formula, case, theory, remark, "O 1s binding energy shift in the initial-state approximation, relative to the O mean in the pristine film [eV]", initial-state oxygen 1s core-electron binding energy minus that of the same atom without the defect [eV]
amorphous In-Ga-Zn oxide (In:Ga:Zn = 5:1:6), "O atom (of a hydroxyl; neighbours Zn at 2.03 Å (which has 6 O), In at 2.16 Å (5 O); H at 0.968 Å; 0.97 Å from the defect) at interstitial H (charge -1; as a hydroxyl; nearest metals Zn at 2.5 Å, In at 2.6 Å, In at 2.6 Å, Ga at 2.7 Å and Zn at 2.9 Å)", r2SCAN meta-GGA, "not checked against measurements; a learned potential made the glass; it may ionize in a larger cell; metals trap two of the electrons, and in HSE06 such forms are almost never as stable as charge +1; without the cell's charged background, about 0.2 eV higher per unit of positive charge; with the core hole its sign may differ", -0.12, 0.25